Calculated properties

At the GGA-PBEsol level, LuCu4Al8 [I4/mmm, No. 139] (r2SCAN structure) shows a ρλ along the a axis at constant λ of 17.4 ×10⁻¹⁶ Ω m², a (ρ₀λ)_c, constant mean free path of 16.1 ×10⁻¹⁶ Ω m² and a ρ0λ from the directionally averaged conductivity in the constant-mean-free-path approximation of 17.0 ×10⁻¹⁶ Ω m². At the HSE06-D3(BJ)//r²SCAN+rVV10 level, an inhibitor layer of acetic acid (bound by AcOH + OH* → C2H3O2* + H2O) on W native oxide, modeled as a-WO3 with 4.1 OH/nm² (1.46 nm² cell) (remark: r2SCAN+rVV10 missed its lab check on layers' densities and losses; another form might fill its gaps; one patch of a glass that a learned potential made) shows an incremental reaction energy per molecule from 2.7 to 3.4 molecules per nm² of 0.43 eV and an incremental reaction energy per molecule from 3.4 to 4.1 molecules per nm² of 0.68 eV. According to HSE06 hybrid DFT, La replacing Ba (La_Ba) in tetragonal barium titanium oxide (remark: the perfect host is probably unstable at 0 K) has a nearest-neighbor La-O distance (charge state +1) of 2.53 Å and a displacement of La from the lattice site in charge state +1 of 0.19 Å. According to r2SCAN meta-GGA, a free-standing 1.71 nm thick (0001) film of Ru [P63/mmc] (8 atomic layers, with 7.9 F atoms/nm² adsorbed in an ordered layer on the top face) has a vertical distance of fluorine above the slab's uppermost atom of 1.65 Å and a shortest F(ads)–Ru interatomic distance of 2.11 Å. According to HISS, Ge dangling bond back-bonded to two Ge and one O near the Al2O3/Ge(001) interface (0.8 Å into the Ge from interface 1, the upper (001) face of Ge against Al2O3, Fermi level at the VBM of Ge, against H2 molecules) (remark: one site in one model; not checked against measurements) has a defect formation energy with the hydrogen-passivated site as the starting structure, charge +1 of 1.23 eV, a defect formation energy with the hydrogen-passivated site as the starting structure, charge 0 of 0.94 eV and a defect formation energy with the hydrogen-passivated site as the starting structure, charge -1 of 1.25 eV. According to PBE0-D3(BJ)//ωB97X-D3(BJ), gaseous FeCpEt(CO)⁺ (doublet, cation of: carbonyl(cyclopentadienyl)(ethyl)iron) has an electronic energy of the quartet relative to the doublet of 0.31 eV. At the RPA@PBEsol//r²SCAN+rVV10 level, HF/Si(100)-p(2×2), clean surface with buckled dimers (coverage 0.85 per nm², intact) (remark: not checked against measurements; at best metastable, as a reacted form is lower in r2SCAN+rVV10) shows a ΔE_ads (negative means binding) of -0.12 eV. At the LAK on r²SCAN geometries level, an O atom (bonded to 2 Ga and 1 Zn; 2.78 Å from the defect) at an O vacancy holding one H (charge +1; as H on metal; the missing O was bonded to 2 Ga and 2 Zn; nearest metals Zn at 1.6 Å, Zn at 2.2 Å, Ga at 2.3 Å, Ga at 2.6 Å and Ga at 3.5 Å) in amorphous InGaZnO4 quenched at 3 K/ps (remark: such values missed their lab check; a learned potential made the glass) shows a C_Q(¹⁷O) of 4.51 MHz. At the B2GP-PLYP-D3(BJ)//ωB97X-D3(BJ) level, gaseous WHF2⁺ (triplet, cation of: difluorohydridotungsten) (remark: the singlet is spin-contaminated, so the true gap is probably about twice this) shows a ΔE_elec(singlet − triplet) of 0.36 eV. According to transition-state theory on HSE06-D3(BJ)//r²SCAN+rVV10, the reaction [C2F3O2]* + Hf(NMe2)4 → NMe2* + [C2F3O2]Hf(NMe2)3 (Hf(NMe2)4 = tetrakis(dimethylamido)hafnium) at a full inhibitor layer of CF3COOH (bound by CF3COOH + OH* → C2O2F3* + H2O; 3.4 per nm²), less one molecule per cell, on OH-terminated amorphous SiO2 (4.1 OH nm⁻²) (1.45 nm² cell, gas at 10 Pa) (remark: not checked against measurements; a higher saddle may lie on the way; an unconfirmed saddle; one patch of a glass that a learned potential made; the separated products may be too high; the slab has a lower form; with estimated vibrations) has a log10(net TOF / s⁻¹) at 150 °C, without competing reactions of -3.4, a log10(net TOF / s⁻¹) at 250 °C, without competing reactions of -3.8 and a log10(net TOF / s⁻¹) at 350 °C, without competing reactions of -4.0. At the r2SCAN meta-GGA level, Mo substituting for Si at the metastable form of the coincidence interface of tetragonal MoSi2(110) with O-terminated α-quartz SiO2(0001) (one antisite atom per 1.59 nm², matched at 9:7 surface cells, rotated by 19°, SiO2 strained by 4.4% and 4%) (remark: not checked against measurements; an idealized interface, with no sites tried inside the SiO2; the partner has distorted; the clean interface may be only metastable; the host has moments that may be an artifact) shows a segregation energy at the most stable site, relative to a substitutional site in bulk MoSi2 (negative = favorable segregation) of -3.16 eV. According to ωB97M-V/SMD//B3LYP-D4 with 12 explicit outer waters plus a DLPNO-CCSD(T) correction found without them, the reaction [Cu(H2O)4]⁺ + C2H8N2 ⇌ [Cu(C2H8N2)(H2O)]⁺ + 3 H2O in water (ligand, in any protonation state: ethylenediamine) (remark: the same calculation in ωB97M-V/SMD missed its lab check; the method's mean absolute error on like measurements is 2.3 log units; a structure keeps a stray imaginary mode) has a base-10 logarithm of the binding constant K at 25 °C of 10.3. According to r²SCAN ΔSCF on r²SCAN+rVV10 geometries, a Si atom (bonded to F and 3 C) of intact adsorbed SiMe3F on amorphous Al2O3 with a surface OH density of 7.2 nm⁻² (coverage 0.90 per nm²) (remark: not checked against measurements; one small patch, and a learned potential made the glass; the surface is metastable, as it has a lower form) has a core-level Si 2p3/2 binding-energy shift (relative to Si bonded to F and 3 C in gaseous SiMe3F) of 0.27 eV, an initial-state part of the Si 2p3/2 shift (relative to Si bonded to F and 3 C in gaseous SiMe3F) of 1.10 eV and a final-state (screening) part of the Si 2p3/2 shift (relative to Si bonded to F and 3 C in gaseous SiMe3F) of -0.83 eV. According to B2GP-PLYP-D3(BJ)//ωB97X-D3(BJ), the gas-phase dissociative ionization e⁻ + SeHPh → SePh⁺ + H + 2 e⁻ (remark: not checked against measurements) has a thermodynamic threshold energy at 0 K of 11.19 eV. At the PBE0-D3(BJ)//ωB97X-D3(BJ) level, the gas-phase dissociation SbMe2(SMe) → SbMe(SMe) + CH3 (remark: not checked against measurements) shows a D_0 of 2.35 eV. At the RPBE on rescaled rev-vdW-DF2 geometries level, Ge-doped stepped Ir(211) (one dopant atom on the Ir site 0.7 Å below the surface) (remark: the same calculation in rev-vdW-DF2 missed its lab check on pure metals) shows an E_f(Ge_Ir) with respect to solid Ge and Ir of -0.91 eV and a segregation energy relative to the equivalent site 4.6 Å below the surface (negative if this site is favored) of -1.50 eV. At the r2SCAN meta-GGA level, an O atom (bonded to 2 In and 2 Zn; 3.11 Å from the defect) at interstitial H (charge -1; as a hydroxyl; nearest metals Zn at 2.4 Å, Zn at 2.4 Å, Zn at 2.6 Å, In at 2.9 Å and In at 3.0 Å) in amorphous In-Ga-Zn-O (In:Ga:Zn = 2:1:2) (remark: not checked against measurements; a learned potential made the glass; it may ionize in a larger cell; metals trap two of the electrons, and in HSE06 such forms are almost never as stable as charge +1; includes a lasting rearrangement of the glass; without the cell's charged background, about 0.2 eV higher per unit of positive charge; with the core hole its sign may differ) shows an O 1s BE shift (initial state only) vs. mean O BE of the defect-free film of -0.03 eV and an initial-state O 1s core-level shift (CLS) from the same atom's binding energy in the pristine structure of -0.07 eV. According to PBEsol ΔSCF on r²SCAN geometries, an added O atom (bonded to 5 Ti at 2.10 to 2.24 Å; in the electrode's outer plane) at O on N's site (in the electrode's outer plane) in a stack of m-phase HfO2(010) film between TiN(001) contacts with 3.7 added oxygen atoms per square nanometer (remark: atoms' shifts narrowly missed their lab check; one small model of the interface; the oxide's binding energies are probably too high) has an O 1s core-electron binding energy (CEBE) from the Fermi level, with one-line calibration to experiment of 530.70 eV. According to HSE06 (partly with r²SCAN force constants) + T-matrix and Boltzmann transport, Sn replacing P (Sn_P) in ZB indium(III) phosphide (charge -1, no free-carrier scattering) (remark: the same calculation in r2SCAN missed its lab check on dopants that give free carriers; the defect's scattering is probably a little low) has a kL (300 K, defect conc. 1e17 cm⁻³) of 71.1 W/m·K, a κ_lat(300 K) at a defect concentration of 1×10¹⁸ cm⁻³ of 66.8 W/m·K, a lattice thermal conductivity at 300 K for a defect concentration of 1 × 10¹⁹ cm⁻³ of 49.9 W/m·K, a κL at 300 K with 1 × 10²⁰ defects/cm³ of 28.4 W/m·K and a lattice part of the thermal conductivity at 300 K with 1 × 10²¹ defects per cm³ of 13.6 W/m·K. At the ωB97M-V/C-PCM//B3LYP-D4 level, Ga(OH)2(H2O)–AsH2 + H3O⁺(aq) (Ga–As acid hydrolysis, GaAs cluster model) (2 further explicit waters, etchant at 1 mol/L, hydrolysis) (remark: this method missed its lab check; in ωB97M-V/SMD it lies below a neighboring minimum, so is no barrier from that side; includes the metal's uptake of water; the metal may hold too few waters) shows a ΔG‡(TS2) with respect to the separated reactants for Ga–As bond scission at 25 °C of 7.9 kJ mol⁻¹. At the HSE06-D3(BJ)//r²SCAN+rVV10 level, bis(dimethylamino)dimethylsilane adsorbed on AlN(0001) with 75% of the surface Al atoms bearing NH2 and 25% bearing NH3 (1.00 nm² cell) (remark: not checked against measurements; the polar slab has an unscreened field) shows an energy of molecular adsorption, with negative values meaning bound of -0.60 eV. At the HSE06 hybrid DFT level, an O vacancy in amorphous In-Ga-Zn oxide (In:Ga:Zn = 2:1:3) (162-atom sample no. 5, Fermi level at the conduction band minimum, against ½O2) (remark: a learned potential made the glass; not checked against measurements) shows an E_form,min + E_mig (long-range), charge +2 of 3.10 eV. According to HSE06 on r²SCAN geometries, an O atom (bonded to 2 In and 2 Ga; 2.77 Å from the defect) at an O vacancy holding one H (charge -1; as H on metal; the missing O was bonded to 3 In and 1 Zn; nearest metals Ga at 1.7 Å, In at 1.7 Å, In at 2.5 Å, In at 2.9 Å and Zn at 3.2 Å) in amorphous In-Ga-Zn oxide (In:Ga:Zn = 4:1:1) (remark: such values missed their lab check; a learned potential made the glass; metals trap two of the electrons, and in HSE06 such forms are almost never as stable as charge +1) has a C_Q(¹⁷O) of 2.95 MHz. According to ωB97M-V//ωB97X-D3(BJ), the gas-phase dissociation CHF2I⁺ → CF2I + H⁺ (remark: not checked against measurements) has an E_diss at 0 K of 7.79 eV.